AuAlSeS [P-1] | DFT (PBEsol) | formation energy -0.59 eV/atom
CdAgBi [P6_3mc, No. 186] | DFT (PBEsol) | volume 24.8 Å³/atom
Li2SnS3 [Imm2, No. 44] | HSE06 hybrid DFT | calculated smallest direct gap 2.727 eV [experimental value: Li2SnS3 (monoclinic, C2/c): band gap = 2.38 eV]
HfSnS2Te2 [P3m1, No. 156] | rVV10 | density of states within about 0.2 eV of the Fermi level 0.300 states/eV per atom | shear modulus (Hill average) 10.41 GPa | Young's modulus (Hill average) 28.14 GPa | elastic constant C11 77.22 GPa | elastic constant C12 33.77 GPa | elastic constant C13 13.94 GPa
V8Au [I4/mmm, No. 139], (001) biaxial strain, ε = -2% | HSE12 | volume 13.2 Å³/atom
LaPdSn [P-62m, No. 189], +3% axial strain in the [11-20] direction | rSCAN | calculated band gap 0.00 eV
ordered Sn0.5Ge1.5C [P3m1, No. 156], (0001) biaxial strain, ε_∥ = +1.6%, ε_⊥ = 0 | r2SCAN meta-GGA (remark: without LO-TO splitting) | highest zone-center phonon 647 cm-1
BaLaPd2P2 [P-3m1, No. 164] | MS0 | density of states within about 0.2 eV of the Fermi level 0.244 states/eV per atom
In5Ga2Sb7 [I-4m2, No. 119] | HSE06 hybrid DFT | volume 33.3 Å³/atom
AgHS [Aem2], -0.75% biaxial strain in the (100) plane | DFT-LDA (remark: doubtful: it relaxed to a cell whose proportions differ from the given one's by over 8%) | energy relative to the unstrained cell 0.082 meV/atom | mean in-plane stress, positive in tension -0.124 GPa
YV2Ge2 [I4/mmm] | r2SCAN meta-GGA | resistivity at 300 K 25.9 μΩ cm
alpha-Ta2C [P-3m1, No. 164] | r2SCAN meta-GGA | lowest optical phonon at the zone centre (negative if imaginary) 123.5 cm⁻¹